A substrate-free layer, 1.17 nm thick, parallel to the (10-10) plane of Ru (space group P6₃/mmc) ([0001] transport at 300 K, ordered nitrogen adlayer of 8.7 atoms per nm² on top of a slab of 10 atomic layers, each face cut at a plane of ruthenium 0.78 Å above the next plane) was studied in r2SCAN (remark: not checked against measurements; magnetic here, unlike the bulk, perhaps spuriously; functionals differ widely on its moments), where its ballistic conductance per unit width equals 13.1 G₀/nm, its ballistic Landauer conductance per cross-sectional area G/A equals 0.867 ×10¹⁵ S/m², its bulk-normalized ballistic conductance per area equals 0.516, its σ/σ_bulk (same constant τ) equals 0.257, its majority-spin fraction of the ballistic conductance equals 54 % and its G_bal/G_bal,clean along the same crystal direction equals 0.808.
a slab model of the orthorhombic Pca21 ZrO₂ (100) surface (free-standing, 6 cation layers) (polar direction c, surface excess of 2 O per 26 Å² on each side, as peroxo species) was studied in one-shot HSE06 on r2SCAN+rVV10 orbitals and geometries (remark: not checked against measurements), where its surface energy σ (mean of both faces, relative to the crystal and free O2 at 0 K) equals 2.0 J m-2, its total energy referenced to the bulk monoclinic (P21/c) crystal and isolated O₂ molecules at T = 0 K equals 603.6 meV per cation, its energy of the parent bulk crystal relative to the bulk monoclinic (P21/c) phase equals 62.4 meV per cation, its ΔE_rxn for bare film + O₂ → surface peroxide, per O added (negative if exothermic) equals 0.521 eV and its shift in bulk-based ionization potential from the bare-slab value (averaged over both surfaces) equals 1.22 eV.
Within r2SCAN ΔSCF on r2SCAN+rVV10 geometries, a Si atom (in SiH3; bonded to 3 H, and to O of the surface) of reacted trisilylamine (split into H6NSi2 (on Si) and SiH3 (on O)) on dried amorphous SiO2, with strained, exposed Si and 1.4 free OH per nm² (coverage 0.69 per nm²) (remark: not checked against measurements; one small patch, and a learned potential made the glass; the surface is metastable, as it has a lower form; other products may be lower) is found to have a ΔE_B(Si 2p3/2) relative to gaseous SiH₃(NSi₂H₆) (reference Si bound to 3 H and N) of 0.09 eV, an initial-state part of the Si 2p3/2 shift (relative to Si bonded to 3 H and N in gaseous SiH3(NSi2H6)) of 0.81 eV and a final-state (screening) part of the Si 2p3/2 shift (relative to Si bonded to 3 H and N in gaseous SiH3(NSi2H6)) of -0.72 eV.
Within r2SCAN, Hf₀.₅Zr₀.₅O₂, polar orthorhombic phase (Pca21) ((101) thin film under +1% biaxial strain, one quasirandom Hf₁₆Zr₁₆O₆₄ supercell) (remark: not checked against measurements) is found to have an average low-frequency dielectric constant at constant strain of 24.7, a static dielectric constant perpendicular to the film plane at constant strain of 22.8, a tr(ε_∞)/3 of 4.88, a static dielectric constant along the long a axis at fixed strain of 20.9, an ε_22(0), electronic plus ionic, at fixed strain of 27.7 and a static dielectric constant along the polar c axis at fixed strain of 25.6.
Within rev-vdW-DF2, a pseudomorphic Cu film on Pd(110) (remark: the same calculation in r2SCAN+rVV10 missed its lab check on wetting) is found to have an energy cost per film atom of growing monolayer 1 from strain-free bulk metal (negative when wetting is favoured) of -0.30 eV, a layer-resolved formation energy per atom, ML 2, relative to unstrained bulk metal of 0.13 eV, a γ(1 ML/substrate) − γ(bare substrate), with μ_metal = E_bulk of -0.45 J m-2, a binding energy per atom of the first monolayer relative to free atoms (positive = bound) of 3.90 eV and an energy cost per atom of placing the first monolayer in the second layer, with the substrate's top layer above it of 0.12 eV.
Within harmonic transition-state theory on RPBE//rev-vdW-DF2, the reaction Si2H6* → 2 SiH3* on Si-terminated hexagonal MoSi2(10-11) (remark: the saddle is mainly another motion than the bond's breaking) is found to have a log10(k_rev/s⁻¹) at 300 °C, per site at unit coverages of -3.4 and a reactive sticking coefficient at 300 °C (log10) of -14.6.
Within LAK on r2SCAN geometries, an O atom (bonded to 3 Ga; 3.17 Å from the defect) at an O vacancy holding one H (charge -1; as H on metal; the missing O was bonded to 3 Ga; nearest metals Ga at 1.5 Å, Ga at 1.6 Å, Ga at 2.1 Å, Ga at 2.7 Å and Ga at 3.4 Å) in amorphous InGaZnO_x (In/Ga/Zn molar ratio 1/4/1) (remark: such values missed their lab check; a learned potential made the glass; metals trap two of the electrons, and in HSE06 such forms are almost never as stable as charge +1; the sign means little, as η is near 1) is found to have a C_Q (e²qQ/h) of ¹⁷O of 4.10 MHz.
Within PBEsol, full-Heusler Ni₂SnTi (structure optimized with r2SCAN) (remark: the lattice has imaginary phonons at 295 K in one or more functionals) is found to have a ρ₀λ figure of merit in the constant-mean-free-path approximation of 12.9 ×10⁻¹⁶ Ω m².
Within r2SCAN+rVV10, interstitial Ta in ZnTe (space group F-43m) is found to have a Bader charge on Ta for defect charge state q = +2 of 1.04 e, a Bader charge on Ta for defect charge state q = +1 of 0.88 e, a Bader charge on Ta for defect charge state q = 0 of 0.76 e and a Bader charge on Ta for defect charge state q = -1 of 0.66 e.
the aqueous reaction H2O + H8OSi4 (SMILES O[SiH]1[SiH2][SiH2][SiH2]1) → SiH(OH)2(SiH2SiH2SiH3) (1 mol dm⁻³ in pure water, undissociated forms, no explicit solvent) was studied in r2SCAN-D4/SMD//B3LYP-D4 (remark: checked against only a few measurements), where its reaction Gibbs energy Δ_rG at 25 °C equals -122.5 kJ/mol.
Within B2GP-PLYP-D3(BJ)//ωB97X-D3(BJ), the gas-phase DEA pathway from Ir(OH)₃ to the fragment anion OH⁻ and its neutral counterpart Ir(OH)₂ (remark: not checked against measurements; a ground state's spin is unsure) is found to have a 0 K thermochemical limit for the reaction of 1.63 eV.
Within PBEsol on HSE06 geometries, Zn_Ga in GaInO₄Zn (space group P2/m) (Ga and Zn ordered in rows, charge +1, spin 1, about Cs symmetry, nucleus: Zn with 4 O at 1.94 to 1.99 Å, 2.47 Å from the atom with the most spin, mean of 2 alike) (remark: the sign means little, as η is near 1) is found to have a C_Q(⁶⁷Zn) of 7.20 MHz.
The etch step (*Ge)3GeCl + H(g) → (*Ge)2GeHCl + *Ge• (H• breaking the Ge-Ge back bond) on Ge(111):Cl with one Cl per top Ge (surface area of 1.25 nm² per cell) was studied in HSE06-D3(BJ)//r2SCAN+rVV10 with a ωB97M-V cluster correction (remark: r2SCAN+rVV10 missed its lab check on barriers; semilocal DFT tends to lower or remove radicals' barriers; the saddle may be that of another motion), where its activation energy from the adsorbed state equals 0.23 eV, its E_TS − E_separated reactants equals 0.22 eV and its overall barrier (largest rise from any state to a later one) equals 0.23 eV.
the Σ9 (111)/(-1-15)[1-10] asymmetric tilt grain boundary in fcc Rh was studied in r2SCAN, where its radius of the largest interstitial hole, to the nearest nucleus equals 2.02 Å.
Within B3LYP-D4/C-PCM with 12 explicit outer waters, aqueous [Sn(NO3)(OH)3(H2O)2] (octahedral, singlet, ligand bound by 1 O; ligand, in any protonation state: nitrate) is found to have an average Sn–O(ligand) bond length of 2.239 Å, a mean Sn–O(hydroxido) bond length of 2.028 Å, an average Sn–O distance to the coordinated water molecules of 2.150 Å, a number of H-bonds donated by the solute to the outer waters of 6 and a n_HB accepted from outer-shell waters of 6.
Within r2SCAN+rVV10//rev-vdW-DF2, the reaction Si(CH3)2(OCH(CH2N(CH3)2)(CH3))* → Si(CH3)(OCH(CH2N(CH3)2)(CH3))* + CH3* on Cu(111) (remark: the same calculation in rev-vdW-DF2 missed its lab check) is found to have an E_TS − E_IS, with the adsorbed reactant as initial state of 1.11 eV.
(Al, Cl) co-doped anatase TiO₂ (1 Al_Ti + 1 Cl_O in 8 f.u.) (lowest-energy configuration found, zero stress, space group P1, axes of the ideal anatase cell with a ≤ b) was studied in PBEsol (remark: the same calculation in r2SCAN+rVV10 missed its lab check; the cell is polar, so this may be a frozen ferroelectric's response), where its frequency of the soft mode polarized along a equals 283 1/cm, its polar soft-mode frequency ω_SM along b equals 72 1/cm, its frequency of the soft mode polarized along c equals 158 1/cm, its relative weight of the soft mode in the phonon part of the permittivity (E ∥ a) equals 0.31, its relative weight of the soft mode in the phonon part of the permittivity (E ∥ b) equals 0.20 and its fraction of the c-axis ionic permittivity due to the soft mode equals 0.11.
Within B2GP-PLYP-D3(BJ)//ωB97X-D3(BJ), the electron-impact fragmentation of Mo(O₂CH)₃ gas into the positive ion Mo(O₂CH)₂⁺ and the negative ion O₂CH⁻ (remark: not checked against measurements) is found to have a 0 K thermochemical limit for the reaction of 8.62 eV.
Within HSE06, F on C's site next to P on C's site in 4H-SiC (space group P63mc) (in its lowest form at each charge) (remark: not checked against measurements) is found to have a charge-state transition level (1+/2+) referenced to the VBM of 2.41 eV, a dε(+2/+1)/dP, referenced to the VBM of 10 meV/GPa and a d[E_C − ε(+2/+1)]/dP of -8 meV/GPa.
Within DD-PBE0 + transition-state theory with r2SCAN prefactors, interstitial H in non-crystalline In-Ga oxide of metal ratio In:Ga = 1:5 (averaged across samples) (remark: a learned potential made the glass; the activation energy is too high, to judge by measurements) is found to have a log10 diffusion coefficient (cm²/s) of the defect with charge +1 at T = 100 °C of -20.0, a log10 diffusion coefficient (cm²/s) of the defect with charge +1 at T = 200 °C of -16.0, a log10 diffusion coefficient (cm²/s) of the defect with charge +1 at T = 300 °C of -13.4 and a log10 diffusion coefficient (cm²/s) of the defect with charge +1 at T = 400 °C of -11.6.
Within ωB97M-V/SMD//B3LYP-D4, the first transition state in the aqueous oxidation of the Ge-Ge bond of GeHF2-GeH3 (a cluster model of germanium) by peracetic acid (3 further explicit waters, etchant at 1 mol/L, multistep oxidation; at this point: Ge-O forms and H transfer) is found to have a Wiberg index of the scissile Ge–Ge bond to the leaving group of 0.93, a net atomic charge of the germanium centre from intrinsic atomic orbitals of 1.11 e, a leaving Ge atom charge (IAO) of 0.28 e and a Wiberg bond index (WBI) for the incipient Ge–O bond of 0.28.
Within transition-state theory on r2SCAN+rVV10, the reaction F* + aniline → NHPh* + HF on amorphous HfO₂ with 6.7 × 10¹⁴ F atoms/cm² (surface cell area 1.19 nm², p = 10 Pa) (remark: not checked against measurements; one patch of a glass that a learned potential made; the slab has a lower form) is found to have an Arrhenius-form activation energy for release of the gaseous product from the surface at 250 °C of 1.15 eV, a log10 of the pre-exponential factor for product desorption in s⁻¹ at 250 °C of 16.0 and a log10(k_des/s⁻¹) of the gaseous product at 250 °C of 4.9.
the gas-phase reaction CH3NH2 → CH3 + NH2 was studied in PBE0-D3(BJ), where its reaction enthalpy at 298 K equals 347.7 kJ/mol and its entropy change on reaction at a temperature of 298 K and a pressure of 1 bar equals 149 J/(mol K).
the second transition state in the aqueous cleavage of the Si-N bond of SiF3-NHSiH3 (a cluster model of silicon nitride) by HF2⁻ (no further explicit waters, etchant at 1 mol/L, associative path; at this point: Si-F forms and H transfer) was studied in ωB97M-V/SMD//B3LYP-D4, where its Wiberg bond order between the central Si and the leaving N equals 0.53, its net atomic charge of the silicon centre from intrinsic atomic orbitals equals 2.03 e, its leaving N atom charge (IAO) equals -1.01 e and its Wiberg bond index (WBI) for the incipient Si–F bond equals 0.09.
perovskite-phase SrTiO₃ with 1 yttrium substituted for titanium and 1 hydrogen interstitial for every 8 formula units (most stable configuration found, fully relaxed, P1 symmetry, pseudocubic a ≤ b ≤ c) was studied in LDA (remark: not checked against measurements), where its cell parameter a equals 3.853 Å, its b equals 3.890 Å, its lattice parameter c equals 3.994 Å, its volume per f.u. equals 59.86 Å^3, its average M–X–M angle between connected octahedra equals 163.7 degrees and its maximum deviation from 90° of the angles between lattice vectors equals 0.2 degrees.
Within r2SCAN, an O atom (bonded to 1 Ga and 3 Zn at 1.86 to 2.08 Å) in amorphous InGaZnO_x (In/Ga/Zn molar ratio 2/1/3) (no defects, quench #1) (remark: such values missed their lab check; a learned potential made the glass) is found to have a C_Q (e²qQ/h) of ¹⁷O of 2.52 MHz and a quadrupolar asymmetry of 0.34.
Within RPBE//rev-vdW-DF2, CH₃NC* on Ni(111) (remark: the same calculation in rev-vdW-DF2 missed its lab check) is found to have a formation energy referenced to gas-phase CH₄, NH₃ and H₂ of 3.04 eV.
the gas-phase ion-pair formation e⁻ + ReO2(OMe) → ReO(OMe)⁺ + O⁻ + e⁻ was studied in ωB97M-V//ωB97X-D3(BJ) (remark: not checked against measurements), where its 0 K thermochemical limit for the reaction equals 13.49 eV.
An O atom (neighbours Ga at 1.78 Å (which has 4 O), Ga at 1.82 Å (4 O); 2.51 Å from the defect) at an O vacancy holding two H (charge +1; as unbonded H and H on metal; the missing O was bonded to 3 Ga; nearest metals Ga at 1.7 Å, Ga at 2.1 Å, Ga at 2.5 Å, Ga at 3.0 Å and Ga at 3.4 Å) in amorphous Ga-Zn-O with Ga:Zn = 5:1 was studied in LAK on r2SCAN geometries (remark: a learned potential made the glass; this form is never the stable one in HSE06), where its ¹⁷O isotropic hyperfine coupling constant equals -14.3 MHz, its principal ¹⁷O hyperfine coupling constant of smallest magnitude equals -0.7 MHz, its intermediate-magnitude principal value of the ¹⁷O hyperfine tensor equals -1.2 MHz and its principal ¹⁷O HFCC (largest in magnitude) equals -41.1 MHz.
Within PBEsol on rescaled r2SCAN geometries, a free-standing 3 nm thick (101) film of CuAl2 (space group I4/mcm) (48 atomic layers, both faces Al-terminated and cut 0.34 Å above the next Cu layer, 300 K, current along [1-1-1]) (remark: not checked against measurements) is found to have a ballistic conductance per unit width of 22.3 G₀/nm, a ballistic Landauer conductance per cross-sectional area G/A of 0.576 ×10¹⁵ S/m², a bulk-normalized ballistic conductance per area of 0.586 and a σ/σ_bulk (same constant τ) of 0.385.
Li_Al in AlN (neutral defect with 2 unpaired electrons, concentration 1 × 10²⁰ cm⁻³) was studied in r2SCAN + T-matrix and Boltzmann transport (remark: this method missed its lab check; leaves out scattering by the defect's spin or reorientation; the change in the bonds probably reaches beyond the atoms calculated; rough, as its electronic state depends on the k-points), where its κ_lat perpendicular to c at 300 K equals 142 W/mK and its phonon thermal conductivity parallel to the c-axis at T = 300 K equals 136 W/mK.
HfI4 adsorbed on a-Al₂O₃ with an OH site density of 7.2 sites/nm² (A = 1.11 nm² per cell) was studied in transition-state theory on optB88-vdW//r2SCAN+rVV10 (remark: not checked against measurements; includes a surface proton's move; one patch of a glass that a learned potential made; the slab has a lower form), where its molecular desorption activation energy from the local Arrhenius slope at 250 °C equals 2.06 eV, its base-10 logarithm of the rate constant for desorption of the intact molecule in s⁻¹ at 150 °C equals -5.8, its base-10 logarithm of the rate constant for desorption of the intact molecule in s⁻¹ at 250 °C equals -1.1, its base-10 logarithm of the rate constant for desorption of the intact molecule in s⁻¹ at 350 °C equals 2.1 and its base-10 logarithm of the rate constant for desorption of the intact molecule in s⁻¹ at 450 °C equals 4.4.